{"compound": "In3GaAlSb5", "space_group": "R3m, No. 160", "method": "r²SCAN", "formation enthalpy [eV/atom]": -0.2}